## CdGa2Se4 [R3, No. 146]
r2SCAN+rVV10 results
shear modulus G: 17 GPa
Young modulus: 44 GPa

## Sr4MnTiO8 [Cmmm, No. 65]
r2SCAN+U results
shear modulus G: 84 GPa
Young modulus: 210 GPa

## Rb2UO2Cl4·2H2O [P-1, No. 2]
r2SCAN+rVV10 results
shear modulus G: 7 GPa
Young modulus: 18 GPa

## Gd12Ga4O23 [Pm]
r2SCAN results
shear modulus G: 59 GPa
Young modulus: 155 GPa

## GaAl3O6 [C2/m, No. 12]
r2SCAN results
shear modulus G: 104 GPa
Young modulus: 266 GPa

## Cu3TiTe4 [P-43m, No. 215]
r2SCAN+rVV10 results
shear modulus G: 15 GPa
Young modulus: 40 GPa

## Ag2Ru2O7 [Fd-3m, No. 227]
r2SCAN+U results
shear modulus G: 90 GPa
Young modulus: 229 GPa

## InMo3Te3 [P6_3/m, No. 176]
r2SCAN results
shear modulus G: 21 GPa
Young modulus: 53 GPa

## NaGdGe30Te24Se8 [Cm]
r2SCAN+rVV10 results
shear modulus G: 25 GPa
Young modulus: 61 GPa

## TaIrSn [F-43m]
r2SCAN results
shear modulus G: 84 GPa
Young modulus: 220 GPa

## SrCaMgGeSiO7 [P2_1, No. 4]
r2SCAN+rVV10 results
shear modulus G: 38 GPa
Young modulus: 101 GPa

## LiSrAlF6 (LiSAF)
r2SCAN results
shear modulus G: 32 GPa
Young modulus: 82 GPa
observed: Young's modulus 109 GPa (trigonal, 300 K)